Simulation summary

crystal; symmetry; case; theory; remark; surface energy [J/m²]
tetragonal Nb2CrRuN2; #99; (110) surface plane, 6.4-Å-thick slab; MACE-MPA-0 (machine-learned potential); -; 1.7
orthorhombic TaNb2Mo3; #38; (010) surface plane, 9.6-Å-thick slab; HSEsol; doubtful: it includes the strain energy of another functional's geometry; 3.5